DFT results

With PET-MAD (a learned potential), we obtain for H hopping along Si²⁺-O-Si²⁺ at a Si(001)/SiO2 interface, model A (across 14: Si-O-Si 142°) at +1.0% strain a formation energy with the atom's chemical potential taken in crystalline Si of -0.4 eV.

With r2SCAN (VASP, on a learned potential's structure, cutoff ev: 450, mesh ang: 32), we obtain for the Cu Σ11(113) GB in a 3× cell co-doped with C (interstitial site 1 plus loose substitutional site) and P (tight substitutional site) a segregation energy per defect of -0.58 eV.